r2SCAN on HSE06 geometries run on wurtzite AlN in P63mc, Y on Al's site next to a vacancy of Al, charge 0, spin 3/2, about Cs symmetry, nucleus: Al with 4 N at 1.87 to 1.89 Å, 1.87 Å from the atom with the most spin, mean of 2 alike finished: ²⁷Al nuclear quadrupole coupling constant (NQCC) = -3.18 MHz, site spin magnetisation (Voronoi-cell integration) = -0.002 electrons